Calculated properties

crystal & symmetry & observed & theory & calculated band-gap energy [eV] \\
\hline
monoclinic C$_{10}$H$_{18}$N$_{2}$O$_{5}$ & P2$_{1}$, monoclinic & - & r2SCAN+rVV10 & 5.3 \\
orthorhombic Ag1 Ba1 S3 Y1 & Cmcm, orthorhombic & - & HSE06 & 2.5 \\
monoclinic In1 S2 Tl3 & C2/m, monoclinic & - & HSE06 & 0.0 \\
orthorhombic Ni1 Sb1 Se1 & Pmn2$_{1}$, orthorhombic & - & r2SCAN & 0.0 \\
CsAgSe & Cmcm & - & r2SCAN+rVV10 & 2.2 \\
Hf2Se & P63/mmc & - & HSE06 & 0.0 \\
monoclinic Ba2 F6 O1 Ti1 & Cc, monoclinic & - & HSE06 & 5.9 \\
KMnRhCl6 & P312 & - & r2SCAN+U+rVV10 & 2.0 \\
orthorhombic Al4 Sr1 Te7 & Pmn2$_{1}$, orthorhombic & - & r2SCAN+rVV10 & 2.0 \\
Sc2TiS4 & C2/m & - & HSE06 & 1.0 \\
monoclinic Na4 Ni1 O6 Rh1 & C2, monoclinic & - & r2SCAN+U & 0.3 \\
NiSb2F8 & C2/c & - & HSE06 & 5.8 \\
monoclinic Cs2 I6 Li1 Pu1 & C2/m, monoclinic & - & HSE06 & 3.1 \\
monoclinic Ag1 Rb1 S1 Te2 Zr1 & P2$_{1}$/m, monoclinic & - & HSE06 & 0.6 \\
hexagonal As3 Ni1 Sr2 Zn2 & P6$_{3}$/mmc, hexagonal & - & HSE06 & 0.0 \\
monoclinic In6 Se7 & P2$_{1}$/m, monoclinic & band gap = 0.34 eV (monoclinic, In6Te7 type, indirect) & HSE06 & 0.3 \\
Ti4MoNi3 & Pmmm & - & r2SCAN & 0.0 \\
α-PbO2-type germanium dioxide & Pbcn, orthorhombic & GeO2 (rutile, P42/mnm): band gap = 4.68 eV & HSE06 & 4.0 \\
monoclinic C$_{6}$H$_{4}$N$_{2}$O$_{4}$ & P2$_{1}$/c, monoclinic & - & HSE06 & 3.5 \\
bixbyite ytterbium oxide & - & band gap = 5.2 eV & HSE06 & 4.6 \\
orthorhombic LiNbO$_{3}$ (lithium niobate) & Amm2, orthorhombic & LiNbO3 (trigonal, R3c): band gap = 4.2 eV (single crystal) & r2SCAN & 2.5 \\
monoclinic Ag1 Cl5 Fe1 Tl1 & C2/c, monoclinic & - & r2SCAN+U+rVV10 & 1.0 \\
NaCmCl4 & P-1 & - & HSE06 & 5.8 \\
trigonal Ba1 Cu1 I1 O6 & P312, trigonal & - & HSE06 & 2.8 \\